1. In5Ga3Te2Se2S4 (P3m1): PBE+D3(BJ) highest Gamma-point phonon wavenumber of the calculated cell 276.3 1/cm
2. calcium zinc fluoride Ca3ZnF8 (Pm-3m, #221): revPBE highest Gamma-point phonon wavenumber of the calculated cell 396.5 1/cm
3. Sn4Se3S (Pm-3m): PET-OMat-S (machine-learned potential) highest Gamma-point phonon wavenumber of the calculated cell 90.07 1/cm
4. Sn4SeS3 (Pm-3m, #221): PET-MAD-S 1.6 (machine-learned potential) highest Gamma-point phonon wavenumber of the calculated cell 99.35 1/cm
5. Rb2CaSnCl5Br (Amm2): DFT (PBEsol) highest Gamma-point phonon wavenumber of the calculated cell 250.2 1/cm, hole conductivity effective mass (directional harmonic mean) 0.422 m_0
6. K4I3Cl (Im-3m): DFT (PBEsol) highest Gamma-point phonon wavenumber of the calculated cell 116.0 1/cm, ν (Hill average) 0.284, speed of sound (longitudinal, polycrystalline) 2.793 km s⁻¹, transverse acoustic velocity vT in polycrystalline form 1.533 km s⁻¹, Debye characteristic temperature from elastic data 155.0 K
7. Ba2SO (P4/mmm): DFT (PBEsol) highest Gamma-point phonon wavenumber of the calculated cell 223.9 1/cm
8. barium cadmium lead oxide BaCdPbO4 (I4mm, #107): SevenNet-l3i5 (machine-learned potential) highest Gamma-point phonon wavenumber of the calculated cell 624.5 1/cm
9. KRb3Cd4Cl12 (Im-3m): MACE-MPA-0 (machine-learned potential) highest Gamma-point phonon wavenumber of the calculated cell 267.7 1/cm
10. calcium chloride CaCl2 (Fm-3m, #225): DFT (PBEsol) highest Gamma-point phonon wavenumber of the calculated cell 227.1 1/cm
11. MgGe3O4 (P21/m, #11): SevenNet-l3i5 (machine-learned potential) highest Gamma-point phonon wavenumber of the calculated cell 549.3 1/cm
12. cubic BaSnO3: DFT-LDA highest Gamma-point phonon wavenumber of the calculated cell 760.4 1/cm
13. lithium silver gold fluoride Li4AgAuF10 (Amm2, #38): PET-MAD-S 1.6 (machine-learned potential) highest Gamma-point phonon wavenumber of the calculated cell 618.2 1/cm
14. YSc3AlN5 (Imm2): SevenNet-l3i5+D3(BJ) (machine-learned potential) highest Gamma-point phonon wavenumber of the calculated cell 686.5 1/cm
15. tantalum telluride TaTe4 (P4/mcc, #124): r2SCAN meta-GGA (remark: doubtful: the k-mesh, or the interpolation on it, may be too coarse) highest Gamma-point phonon wavenumber of the calculated cell 176.3 1/cm
16. wurtzite CdS (P63mc, #186): DFT (PBEsol) highest Gamma-point phonon wavenumber of the calculated cell 300.3 1/cm
17. ZrSn2SiO8 (Cm, #8): rigid-ion Morse (force field) highest Gamma-point phonon wavenumber of the calculated cell 1007 1/cm
18. Ba2SrCaTi4O12 (I4/mmm, #139): BLYP highest Gamma-point phonon wavenumber of the calculated cell 757.9 1/cm
19. tetragonal ZrO2: r2SCAN meta-GGA highest Gamma-point phonon wavenumber of the calculated cell 702.6 1/cm
20. HfSnO4 (P2/c): MACE-MPA-0+D3(BJ) (machine-learned potential) highest Gamma-point phonon wavenumber of the calculated cell 723.9 1/cm
21. rock salt SnS: r2SCAN meta-GGA highest Gamma-point phonon wavenumber of the calculated cell 103.7 1/cm
22. TiGe3As4O2 (P1, #1): DFT (PBE) highest Gamma-point phonon wavenumber of the calculated cell 696.0 1/cm, hole conductivity effective mass (directional harmonic mean) 0.690 m_0
23. MoW2Se3Te3, 2D sheet: DFT (PBE) highest Gamma-point phonon wavenumber of the calculated cell 297.9 1/cm
24. lithium tantalum niobium oxide Li2TaNbO6 (R3, #146): DFT (PBE) highest Gamma-point phonon wavenumber of the calculated cell 870.0 1/cm, mixing enthalpy with respect to R3c LiNbO3 and R3c LiTaO3 2.110 meV atom⁻¹
25. half-Heusler LaPtBi: r2SCAN meta-GGA highest Gamma-point phonon wavenumber of the calculated cell 148.4 1/cm
26. scandium gallium nitride ScGa2N3 (Cmc21, #36): DFT (PBEsol) highest Gamma-point phonon wavenumber of the calculated cell 647.7 1/cm
27. Zr3TeS2 (R32): DFT (PBE) highest Gamma-point phonon wavenumber of the calculated cell 280.3 1/cm, mixing enthalpy with respect to P-6m2 ZrTe and P-6m2 ZrS 129.8 meV atom⁻¹
28. aluminum gallium antimonide Al3GaSb4 (P-43m, #215): revPBE highest Gamma-point phonon wavenumber of the calculated cell 317.7 1/cm, mixing enthalpy with respect to F-43m GaSb and F-43m AlSb 2.190 meV atom⁻¹
29. barium lead hafnium oxide BaPbHf2O6 (I4mm, #107): DFT (PBEsol) highest Gamma-point phonon wavenumber of the calculated cell 813.5 1/cm
30. aluminum gallium phosphide AlGaP2 (P-4m2, #115): DFT-LDA highest Gamma-point phonon wavenumber of the calculated cell 443.1 1/cm
31. Sn3Si2GeO12 (P2, #3): DFT (PBE) highest Gamma-point phonon wavenumber of the calculated cell 979.1 1/cm
32. Ca2ZrTiO6 (I4/m): MACE-MPA-0 (machine-learned potential) highest Gamma-point phonon wavenumber of the calculated cell 798.9 1/cm